Simulation summary

| Crystal | Symmetry | Functional | Formation energy per atom [eV per atom] |
|---|---|---|---|
| MgZn7In8Al8O32 | Fmm2 | r²SCANh | -2.32 |
| SrGaIrO$_6$ | P312 | r2SCAN meta-GGA | -1.60 |